Simulation summary

Al1 Ga1 Y1 [P6̄m2], on the lattice of YAlSi / GAM (remark: doubtful: it relaxed to a cell whose proportions differ from the given one's by over 8%) / density of states within about 0.2 eV of the Fermi level: 0.339 states/eV per atom / mean Fermi velocity: 7.225 10⁵ m/s / Drude plasma energy (mean over directions): 5.087 eV / Drude plasma energy (in the basal plane): 4.628 eV / Drude plasma energy (along c): 5.900 eV / resistivity times mean free path, ρλ (mean over directions): 14.06 10⁻¹⁶ Ω m²
InGa3SbAs3 [Pm] / MACE-MPA-0 (machine-learned potential) / lowest optical phonon at the zone centre (negative if imaginary): 45.60 cm⁻¹